DFT results

According to DFT-PBE, a (001)-oriented surface of Sr₂MnO₄ [I4/mmm] (film thickness 18.8 Å) (remark: not the ground state; doubtful) has a vacuum work function of 3.35 eV.

According to DFT-PBE, a (101̄0)-oriented surface of NiAs-type BiNi (film thickness 10.7 Å) has a vacuum work function of 4.13 eV.

At the PW91 level, the (111) surface of fluorite-type PtAl2 [Fm-3m] (13.6 Å film) shows a vacuum work function of 4.20 eV.

According to PBE+D3(BJ), a (110)-oriented surface of half-Heusler MgAgSb (film thickness 4.6 Å) has a vacuum work function of 3.93 eV.

At the DFT-PBE level, a (010)-oriented surface of TaTiO₄ [Cmmm] (film thickness 13.6 Å) shows a vacuum work function of 4.34 eV.

At the DFT-PBE level, a film, in (001) orientation, of CuAsS (thickness ≈ 11 Å) shows a vacuum work function of 4.80 eV.

At the DFT-PBEsol level, the (11-20) surface of WC-type NbN [P-6m2] (5.9 Å film) shows a vacuum work function of 4.08 eV. Experimentally, NbN (phase not stated) has a work function of 3.92 eV.

At the DFT-r2SCAN level, the (11-20) surface of TaWC [P3m1] (4.6 Å film) shows a vacuum work function of 3.76 eV.

According to DFT-PBEsol, a (112̄0)-oriented surface of GaAlN₂ [R3̄m] (film thickness 4.4 Å) has a vacuum work function of 4.52 eV.

According to DFT-PBE, a (100)-oriented surface of Ca₂Sb [I4/mmm] (film thickness 9.4 Å) has a vacuum work function of 2.02 eV.

At the DFT-r2SCAN level, the (100) surface of WMo5 [P2/m] (5.4 Å film) shows a vacuum work function of 3.98 eV.

According to DFT (LDA), the (11-20) surface of AgAl6 [R-3] (3.8 Å film) has a vacuum work function of 4.46 eV.

According to DFT (LDA), a (101)-oriented surface of CoNiSi₄ [P4/mmm] (film thickness 9.2 Å) has a vacuum work function of 5.17 eV.

At the DFT-PBE level, a (111)-oriented surface of CoPd₃ [Pm3̄m] (film thickness 6.7 Å) shows a vacuum work function of 4.96 eV.

At the DFT-PBE level, a sheet of 1T-PtSe2 [P-3m1] (3 layers) shows a vacuum work function of 4.72 eV.

According to PW91, a (010) film of TaNb (about 14 Å thick ({110} on the underlying cubic axes)) has a vacuum work function of 4.65 eV.